Crystal & Space group & Method & Remark & Net moment [μB per atom] \\
\hline
orthorhombic LaO(O$_2$) & No. 63 & DFT-r2SCAN & the magnetic order is undecided & 0.00 \\
orthorhombic NiAlGe$_2$ & No. 64 & DFT-r2SCAN & - & 0.00 \\
A15 V3Pt & Pm-3n & DFT-r2SCAN & - & 0.00 \\
hexagonal YAlCO & No. 186 & DFT-r2SCAN & - & 0.00 \\
Bi$_5$Sn$_3$Tb & P3m1 & r2SCAN+rVV10 & 4f moments left out & 0.00 \\
tetragonal YbCrSb & No. 129 & r2SCAN+rVV10 & - & 0.00 \\
RuV2O5 & P1 & r2SCAN+U & - & 0.38 \\
monoclinic ordered In$_{0.5}$Al$_{1.5}$O$_3$ & No. 15 & DFT-r2SCAN & - & 0.00 \\
L21 Pd$_2$TiSn & - & r2SCAN+rVV10 & - & 0.00 \\
orthorhombic CaRu$_2$O$_5$ & No. 62 & DFT-r2SCAN & - & 0.00 \\
MnCoIr2 & Pmma & DFT-r2SCAN & - & 0.00 \\
monoclinic InTaS$_4$ & No. 4 & r2SCAN+rVV10 & - & 0.00 \\